Calculated properties

compound	system	theory	remark	lower limit of log10 of the uptake rate on W(110) over that on AlN (150 °C)	lower limit of log10 of the uptake rate on W(110) over that on AlN (250 °C)	lower limit of log10 of the uptake rate on W(110) over that on AlN (350 °C)	upper limit of log10 of the uptake rate on W(110) over that on AlN (150 °C)	upper limit of log10 of the uptake rate on W(110) over that on AlN (250 °C)	upper limit of log10 of the uptake rate on W(110) over that on AlN (350 °C)
clean W(110) versus NH2-terminated AlN(0001) with one quarter of the top Al atoms carrying NH3 instead	initial uptake of tetrakis(dimethylamido)hafnium after the inhibitor butanal (100 Pa; a layer with a one-molecule gap in each cell wherever it stays), precursor at 10 Pa	transition-state theory on r2SCAN+rVV10 (no better than guessing on published processes)	this method missed its lab check on sticking probabilities; first steps on ideal surfaces, not a film's selectivity; the limits are for a further step that takes 1 s or no time; this approach missed its lab check on selectivity; uptake on AlN is rough; uptake on W(110) may be too high	4.1	2.8	2.0	7.0	5.2	3.9